Calculated properties

Task: estimate the G0W0@ωB97X-D3(BJ)//ωB97X-D3(BJ) result for gaseous AsHF (name: fluorohydridoarsenic) (remark: not checked against measurements).
Answer: binding energy of occupied level 7, counted from the highest, with levels of like energy grouped 20.1 eV, binding energy of occupied level 8, counted from the highest, with levels of like energy grouped 21.0 eV and binding energy of occupied level 9, counted from the highest, with levels of like energy grouped 36.3 eV

Q: What does G0W0@ωB97X-D3(BJ)//ωB97X-D3(BJ) give for gaseous OsOF4 (name: tetrafluorooxoosmium) (remark: not checked against measurements)?
A: The binding energy of occupied level 7, counted from the highest, with levels of like energy grouped is 18.3 eV, the binding energy of occupied level 8, counted from the highest, with levels of like energy grouped is 18.5 eV, the binding energy of occupied level 9, counted from the highest, with levels of like energy grouped is 18.7 eV, the binding energy of occupied level 10, counted from the highest, with levels of like energy grouped is 18.8 eV, the binding energy of occupied level 11, counted from the highest, with levels of like energy grouped is 32.6 eV and the binding energy of occupied level 12, counted from the highest, with levels of like energy grouped is 37.0 eV.

Task: estimate the G0W0@ωB97X-D3(BJ)//ωB97X-D3(BJ) result for gaseous SiH2I (name: iodosilyl radical) (remark: not checked against measurements).
Answer: binding energy of occupied level 7, counted from the highest, with levels of like energy grouped 13.2 eV, binding energy of occupied level 8, counted from the highest, with levels of like energy grouped 13.5 eV, binding energy of occupied level 9, counted from the highest, with levels of like energy grouped 17.1 eV, binding energy of occupied level 10, counted from the highest, with levels of like energy grouped 17.7 eV and binding energy of occupied level 11, counted from the highest, with levels of like energy grouped 21.7 eV

Q: What does G0W0@ωB97X-D3(BJ)//ωB97X-D3(BJ) give for gaseous SiMeI2 (name: diiodo(methyl)silicon) (remark: not checked against measurements)?
A: The binding energy of occupied level 7, counted from the highest, with levels of like energy grouped is 11.0 eV, the binding energy of occupied level 8, counted from the highest, with levels of like energy grouped is 11.6 eV, the binding energy of occupied level 9, counted from the highest, with levels of like energy grouped is 11.8 eV, the binding energy of occupied level 10, counted from the highest, with levels of like energy grouped is 12.1 eV, the binding energy of occupied level 11, counted from the highest, with levels of like energy grouped is 12.3 eV and the binding energy of occupied level 12, counted from the highest, with levels of like energy grouped is 14.9 eV.

Q: What does G0W0@ωB97X-D3(BJ)//ωB97X-D3(BJ) give for gaseous Cr(OH)2 (name: dihydroxochromium) (remark: not checked against measurements)?
A: The binding energy of occupied level 7, counted from the highest, with levels of like energy grouped is 11.5 eV, the binding energy of occupied level 8, counted from the highest, with levels of like energy grouped is 11.9 eV, the binding energy of occupied level 9, counted from the highest, with levels of like energy grouped is 12.8 eV, the binding energy of occupied level 10, counted from the highest, with levels of like energy grouped is 15.7 eV, the binding energy of occupied level 11, counted from the highest, with levels of like energy grouped is 16.5 eV and the binding energy of occupied level 12, counted from the highest, with levels of like energy grouped is 16.8 eV.

Task: estimate the G0W0@ωB97X-D3(BJ)//ωB97X-D3(BJ) result for gaseous Ni(EtCp) (name: (ethylcyclopentadienyl)nickel) (remark: not checked against measurements).
Answer: binding energy of occupied level 7, counted from the highest, with levels of like energy grouped 8.4 eV, binding energy of occupied level 8, counted from the highest, with levels of like energy grouped 8.6 eV, binding energy of occupied level 9, counted from the highest, with levels of like energy grouped 8.8 eV, binding energy of occupied level 10, counted from the highest, with levels of like energy grouped 9.1 eV, binding energy of occupied level 11, counted from the highest, with levels of like energy grouped 9.3 eV and binding energy of occupied level 12, counted from the highest, with levels of like energy grouped 9.5 eV

Q: What does G0W0@ωB97X-D3(BJ)//ωB97X-D3(BJ) give for gaseous SbMe2 (name: dimethylantimony) (remark: not checked against measurements)?
A: The binding energy of occupied level 7, counted from the highest, with levels of like energy grouped is 15.9 eV, the binding energy of occupied level 8, counted from the highest, with levels of like energy grouped is 16.4 eV, the binding energy of occupied level 9, counted from the highest, with levels of like energy grouped is 22.1 eV and the binding energy of occupied level 10, counted from the highest, with levels of like energy grouped is 22.7 eV.

Task: estimate the G0W0@ωB97X-D3(BJ)//ωB97X-D3(BJ) result for gaseous GaS (name: gallium monosulfide) (remark: not checked against measurements).
Answer: binding energy of occupied level 7, counted from the highest, with levels of like energy grouped 20.8 eV and binding energy of occupied level 8, counted from the highest, with levels of like energy grouped 27.4 eV